DFT results

tetragonal Al2SbAs (P-4m2, #115), Co substituting for Al (CoAl), ordered alloy
functional: r²SCAN+rVV10
distance from the Co atom to its nearest neighbour, As (charge 0): 2.39 Å
displacement of the Co atom from the lattice site (charge 0): 0.07 Å
distance from the Co atom to its nearest neighbour, As (charge -1): 2.41 Å
displacement of the Co atom from the lattice site (charge -1): 0.04 Å